DFT results

the aqueous conversion of [Zr(C4H5NO4)(OH)2(H2O)2] (distorted pentagonal bipyramidal, singlet, ligand bound by 1 amine N and 2 carboxyl O) to [Zr(C4H5NO4)(OH)2(H2O)] (octahedral, singlet, ligand bound by 1 amine N and 2 carboxyl O) (balanced by liquid water; ligand, in any protonation state: L-aspartate) was studied in PBE0-D3(BJ)/SMD//B3LYP-D4 with no outer waters (remark: not checked against measurements), where its standard ΔG at 25 °C equals -6.8 kJ/mol.